Simulation summary

Compound & Symmetry & Method & Remark & Result \\
\hline
AuTa4 & #69 & MACE-MPA-0 (machine-learned potential) & - & B0 199 GPa \\
Co4FeIn5 & #123 & r2SCAN meta-GGA & doubtful & E_form 0.2 eV per atom \\
AsCsNa2O4 & #121 & HSE06 hybrid DFT & - & E_form -1.8 eV per atom \\
AlGeMn2 & #123 & HSE06 hybrid DFT & - & magnetic moment 1.5 μB per atom \\